DFT results

At the LDA level, a bilayer of HfSSe (S-Hf-Se from the bottom) on ZrS2 in AbC AbC stacking (sites lettered from the bottom, anions in capitals, strained to a common lattice) (remark: not checked against measurements) shows a d_int (distance between the layers' facing atomic planes) of 2.783 Å, a ΔV (top vacuum − bottom vacuum) of 8.1 mV, a frequency of the shearing vibration between rigid layers of 19.6 cm-1 and an ω_LBM (rigid layers) of 39.8 cm-1.
At the LDA level, a bilayer of GaSe-type GaInS2 (S-Ga-In-S from the bottom) on SnSe2 in AbC AccA stacking (sites lettered from the bottom, anions in capitals, strained to a common lattice) (remark: not checked against measurements) shows a d_int (distance between the layers' facing atomic planes) of 2.980 Å, a ΔV (top vacuum − bottom vacuum) of -284.5 mV, a frequency of the shearing vibration between rigid layers of 14.6 cm-1 and an ω_LBM (rigid layers) of 28.6 cm-1.
According to optB86b-vdW, 2L In2S3 (α-In2Se3 type, fourfold sides inward, AcBbA BcCaB) (compressive normal stress of 8 GPa across the layers, letters run bottom to top, capital letters denote anions) (remark: not checked against measurements; a layer's own planes slip at some shifts, so it may keep its form only by symmetry) has a d_int (distance between the layers' facing atomic planes) of 2.318 Å, a ΔV (top vacuum − bottom vacuum) of 43.2 mV, a frequency of the shearing vibration between rigid layers of 33.8 cm-1, an ω_LBM (rigid layers) of 55.7 cm-1 and a site-averaged interlayer electrostatic potential difference φ_upper − φ_lower of 52.1 mV.
At the optB86b-vdW level, a bilayer of ZrSSe (S-Zr-Se from the bottom) in AbC AbC stacking (sites labeled bottom to top, uppercase for anions and lowercase for cations) (remark: not checked against measurements; sensitive to the choice of valence shells) shows a d_int (distance between the layers' facing atomic planes) of 2.956 Å.
At the r2SCAN+rVV10 level, a bilayer of GaSe-type GaInTe2 (Te-Ga-In-Te from the bottom) in AbbA CaaC stacking (sites labeled bottom to top, uppercase for anions and lowercase for cations) shows a d_int (distance between the layers' facing atomic planes) of 3.486 Å, a frequency of the shearing vibration between rigid layers of 11.2 cm-1 and an ω_LBM (rigid layers) of 19.7 cm-1.
At the rev-vdW-DF2 level, an antiparallel bilayer of H-WTe2 in AbA BaB stacking (sites labeled bottom to top, uppercase for anions and lowercase for cations) (remark: not checked against measurements; sensitive to the choice of valence shells) shows a d_int (distance between the layers' facing atomic planes) of 3.405 Å.
At the rev-vdW-DF2 level, a bilayer of H-MoSeTe (Se-Mo-Te from the bottom) on H-MoSeTe (Te-Mo-Se from the bottom) in AbA BaB stacking (sites labeled bottom to top, uppercase for anions and lowercase for cations) (remark: not checked against measurements; sensitive to the choice of valence shells) shows a d_int (distance between the layers' facing atomic planes) of 3.123 Å.
According to rev-vdW-DF2, a SnSSe/ZrS2 van der Waals bilayer in AbC AbC stacking, upper SnSSe layer with Se facing ZrS2, S facing vacuum and Sn in between (stacking sequence read from the bottom up, capital letters denote anions, lattice-matched by strain) (remark: not checked against measurements; sensitive to the choice of valence shells) has a d_int (distance between the layers' facing atomic planes) of 3.002 Å.